Simulation summary

PBEsol on HSE06 geometries predicts that a complex of interstitial H and a substitutional Pt impurity in Si (charge 0, spin 1/2, about Cs symmetry, nucleus: Si with 3 Si at 2.33 to 2.38 Å, 1 H at 2.35 Å and 1 Pt at 2.37 Å, 2.37 Å from the atom with the most spin, mean of 2 alike) (remark: the isotropic part lacks core polarization) has a ²⁹Si a_iso of -39.4 MHz and a ²⁹Si dipolar hyperfine coupling T (A∥ = a_iso + 2T) of -15.5 MHz.